Calculated properties

KBiO2 (C2/c), (100) surface, 12.8 Å film by mTASK => VBM depth below vacuum 4.83 eV
orthorhombic ZnMg$_2$SSe$_2$ (Cmc2$_1$), (100) face, 12.3-Å-thick slab by HISS+SOC => VBM depth below vacuum 7.01 eV
Mg2SeTe (R-3m), (11-20) surface, 6.0 Å film by TASK => VBM depth below vacuum 4.45 eV
monoclinic AcHO$_2$ (P2$_1$/m), (100) face, 13.0-Å-thick slab by r2SCAN meta-GGA => VBM depth below vacuum 4.62 eV
trigonal SbTeBr (P3m1), freestanding sheet, 2-layer slab by LAK (remark: doubtful) => VBM depth below vacuum 6.46 eV
Ga3Al2PSb4 (R3m), (11-20) surface, 8.5 Å film by DFT (PBEsol) => VBM depth below vacuum 4.83 eV
GaIn$_3$Se$_3$S, freestanding sheet by HSE06 hybrid DFT => VBM depth below vacuum 6.54 eV
rhombohedral Y$_2$CI$_2$ (R$\bar{3}$m), freestanding sheet, thickness 1 layer by r2SCAN+D3(BJ) => VBM depth below vacuum 5.35 eV
orthorhombic BaNCOI (Pnma), (001) face, 5.9-Å-thick slab by DFT (PBEsol) => VBM depth below vacuum 6.32 eV
monoclinic TiZrI$_4$ (Cm), freestanding sheet, 2-layer slab by r2SCAN+D3(BJ) (remark: doubtful) => VBM depth below vacuum 4.19 eV
trigonal SnPbMgSe$_3$ (P3m1), (11$\bar{2}$0) face, 8.3-Å-thick slab by HISS => VBM depth below vacuum 5.37 eV
trigonal Au$_2$Ca$_2$PSb (P3m1), (11$\bar{2}$0) face, 6.7-Å-thick slab by DFT (PBEsol) => VBM depth below vacuum 4.43 eV
hexagonal CaBaAs$_2$ (P$\bar{6}$m2), (11$\bar{2}$0) face, 11.8-Å-thick slab by HSE06 hybrid DFT => VBM depth below vacuum 3.03 eV
CaZnSbH (R-3m), (11-20) surface, 8.6 Å film by optB88-vdW => VBM depth below vacuum 4.29 eV
tetragonal yttrium tantalate (I4$_1$md), (110) face, 4.9-Å-thick slab by MGGAC => VBM depth below vacuum 8.19 eV
KCs$_2$I$_3$, thin (11$\bar{2}$0)-oriented layer, ~10 Å thick ({110} of the parent cubic lattice) by r2SCAN meta-GGA => VBM depth below vacuum 5.45 eV
monoclinic GaZnAgSe$_3$ (Cm), (010) face, 6.0-Å-thick slab by N12-SX (remark: doubtful: this k-mesh is coarse for a metal) => VBM depth below vacuum 6.00 eV
trigonal Mo$_2$VCsO$_8$ (P$\bar{3}$m1), (10$\bar{1}$0) face, 9.8-Å-thick slab by DFT (PBEsol) => VBM depth below vacuum 4.45 eV
hexagonal NaRb$_2$P (P6$_3$/mmc), (10$\bar{1}$0) face, 9.1-Å-thick slab by sX-LDA => VBM depth below vacuum 2.36 eV
LaH$_2$Cl, freestanding sheet by DFT (PBEsol) => VBM depth below vacuum 5.98 eV
Ti2SnO6 (P-31m), (11-20) surface, 10.0 Å film by HSE06 hybrid DFT => VBM depth below vacuum 8.53 eV
monoclinic HfKO$_3$ (C2/c), (110) face, 7.7-Å-thick slab by DFT (PBEsol) => VBM depth below vacuum 4.09 eV
monoclinic CrSeI (P2$_1$/m), freestanding sheet, thickness 1 layer by r2SCAN+rVV10 => VBM depth below vacuum 5.63 eV
trigonal PbCa$_2$Br$_6$ (P$\bar{3}$1m), (10$\bar{1}$0) face, 12.6-Å-thick slab by PBEsol+D3(BJ) => VBM depth below vacuum 6.54 eV